Calculated properties

formula, system, functional, remark, result
F on O's site in a stack of monoclinic HfO2(010) between TiN(001) electrodes with 3.7 more O per nm², "4.7 Å from the electrode's outer plane at interface 1, in the monoclinic HfO2, at a site bonded to 3 Hf, 9.4×10¹³ per cm²", LAK, one site in one model; includes a wider rearrangement of the stack; not checked against measurements, "defect formation energy at the electrode Fermi level, referenced to F2 and O2 molecules -0.31 eV"
"F substituting for O in a stack of amorphous SiO2 sandwiched between TaN(001) electrodes, with 4.0 nm⁻² of excess O", "distance to the outermost electrode plane 9.2 Å, interface 1, in am-SiO2, coordination 2 Si, sheet density 8.0×10¹³ cm⁻²", LAK, one site in one model; a lone defect's would differ; not checked against measurements, "defect formation energy at the electrode Fermi level, referenced to F2 and O2 molecules 2.06 eV"
Al on Zr's site in a stack of amorphous ZrO2 between TiN(001) electrodes with 5.2 more O per nm², "2.5 Å from the electrode's outer plane at interface 1, at a site bonded to 1 N + 6 O, 8.6×10¹³ per cm²", LAK, one site in one model; includes a wider rearrangement of the stack; not checked against measurements, "E^f with the electron chemical potential at the electrode Fermi level, referred to elemental fcc Al and hcp Zr 2.06 eV"
Ti on Al's site in a stack of amorphous Al2O3 between TiN(001) electrodes with 5.2 more O per nm², "distance to the outermost electrode plane 9.4 Å, interface 1, in am-Al2O3, coordination 4 O, sheet density 8.6×10¹³ cm⁻²", LAK, one site in one model; includes a wider rearrangement of the stack; a lone defect's would differ; not checked against measurements, formation energy at the electrode's Fermi level (against hcp Ti and fcc Al) 0.28 eV
"Y replacing Hf in a stack of amorphous HfO2 and amorphous SiO2 between TiN(001) electrodes, O excess 1.7 nm⁻²", "2.6 Å off the electrode's outermost plane at interface 1 (with a-HfO2), site: 1 N + 6 O, 8.6×10¹³ per cm²", LAK, one site in one model; includes a wider rearrangement of the stack; not checked against measurements, "formation energy at the electrode Fermi level, referenced to hcp Y and hcp Hf -0.31 eV"
Ti on Hf's site in a stack of monoclinic HfO2(001) between Ti3AlC(001) electrodes, "distance to the outermost electrode plane 8.4 Å, interface 2, in HfO2 (monoclinic), coordination 7 O, sheet density 7.5×10¹³ cm⁻²", DFT (r2SCAN), one site in one model; not checked against measurements, "formation energy at the electrode Fermi level, referenced to hcp Ti and hcp Hf 1.12 eV"
Y on Al's site in a stack of amorphous Al2O3 between Ru(0001) electrodes, "2.4 Å from the electrode's outer plane at interface 1, at a site bonded to 3 O + 2 Ru, 10.5×10¹³ per cm²", DFT (r2SCAN), one site in one model; not checked against measurements, formation energy at the electrode's Fermi level (against hcp Y and fcc Al) -0.31 eV